Calculations on a Σ19(331) grain boundary in Co with substitutional F at the loose site with r2SCAN meta-GGA yield a segregation energy per point defect of -2.34 eV, a grain boundary energy per unit area of -1.44 J m⁻², a GB excess volume of 0.925 Å and a specific grain boundary resistance of 1.528 fΩ m².

Calculations on a Σ5(210) grain boundary in Cu with S in hole 1, in a 2-fold cell with r2SCAN meta-GGA yield a segregation energy per point defect of -1.01 eV, a GB excess volume of 0.810 Å and a specific grain boundary resistance of 0.649 fΩ m².

With PET-MAD (a learned potential), we obtain for a Σ19(116) grain boundary in Mo with S in hole 1 and S for its roomy atom a segregation energy per point defect of -1.93 eV, a grain boundary energy per unit area of -0.151 J m⁻² and a GB excess volume of 1.14 Å.

With PET-MAD (a learned potential), we obtain for the C-segregated Σ5(310) GB of Mo (3-fold cell, interstitial position 1) a segregation energy per point defect of -2.16 eV, a grain boundary energy per unit area of 0.911 J m⁻² and a GB excess volume of 0.283 Å.

Calculations on the second variant of the Σ11(332) copper grain boundary with oxygen in interstitial position 1 with r2SCAN (relaxing) yield a segregation energy per point defect of -1.23 eV, a grain boundary energy per unit area of 0.213 J m⁻², a GB excess volume of 0.413 Å and a specific grain boundary resistance of 0.5338 fΩ m².

With PET-MAD (a learned potential), we obtain for a Σ11(332) grain boundary in Mo with a vacancy at its most open atomic site a segregation energy per point defect of -2.64 eV and a GB excess volume of 0.171 Å.

With PET-MAD (a learned potential), we obtain for the Ru (202̄1) GB with S at both interstitial site 1 and the small-volume substitutional site a segregation energy per point defect of -1.05 eV, a grain boundary energy per unit area of -0.578 J m⁻² and a GB excess volume of 0.937 Å.

Calculations on a Σ13(510) grain boundary in W (second structure) with O at interstitial site 1 with PET-MAD (a learned potential) yield a segregation energy per point defect of -2.50 eV and a GB excess volume of 0.427 Å.